Calculated properties

Crystal, Space group, Case, Functional, Remark, Result
GeCl, No. 166, -, HSE06 hybrid DFT, -, calculated VBM–CBM gap 0.97 eV
ScGeTe₄, No. 36, (021) surface plane, r²SCAN+D4, -, γ_surf 0.21 J/m2
In₄RhCa, No. 51, -, G₀W₀@r²SCAN, -, G0W0 quasiparticle lifetime of electrons 2 eV above the Fermi level 14.0 fs; G0W0 electron inelastic mean free path at 2 eV 7.9 nm; G0W0 electron inelastic mean free path at 5 eV 1.0 nm; hot-hole lifetime at 2 eV (G0W0) 8.9 fs; hole IMFP at 2 eV (G0W0) 2.0 nm
Ga₄ZnCu, No. 51, -, r2SCAN meta-GGA, -, net magnetic moment μ 0.00 μ_B/atom
nordenskiöldine (CaSnB₂O₆), -, -, HSE06 hybrid DFT, without LO-TO splitting, highest optical phonon frequency at Γ 1261 cm^-1
Ga₄Ti₂Zr, No. 139, -, r2SCAN meta-GGA, -, bulk modulus B_0 124 GPa
CdMgSi₂As₄, No. 82, "temperature: 300, mass of: Si, mass: 72.6", "Boltzmann equation in r²SCAN, with Si's mass set to 72.6", -, "share of κ_lat due to interband phonon tunnelling at room temperature (r2SCAN, Boltzmann equation, mass substitution on one element) 0.84 %; r2SCAN BTE 4ph share of heat-carrying phonon scattering at room temperature with mass substitution on one element 9.9 %; phonon mean free path at 50% cumulative lattice thermal conductivity at room temperature (BTE, r2SCAN, one element's mass changed) 220.8 nm; κ_L along a at room temperature (BTE, r2SCAN, one element's mass modified) 9.56 W m-1 K-1; b-axis lattice thermal conductivity at room temperature (BTE, r2SCAN) with the atomic mass of one element changed 9.56 W m-1 K-1; κ_ph ∥ c (300 K, phonon BTE, DFT-r2SCAN, modified mass for one element) 9.01 W m-1 K-1"
PbGeTe2, Pm, -, r²SCAN+rVV10, -, "lattice thermal conductivity κ_a at room temperature from r2SCAN BTE calculations 1.60 W m-1 K-1; κ_L along b at room temperature (r2SCAN, phonon BTE) 2.25 W m-1 K-1; lattice thermal conductivity κ_L in the c direction at room temperature from the phonon BTE with the r2SCAN functional 1.38 W m-1 K-1; phonon mean-free-path at a normalised accumulated thermal conductivity of 0.5 at room temperature (Peierls–Boltzmann equation, r²SCAN) 10.8 nm; isotopically pure average lattice thermal conductivity at room temperature (r2SCAN, BTE) 1.76 W m-1 K-1; r2SCAN BTE 4ph share of heat-carrying phonon scattering at room temperature 12.9 %"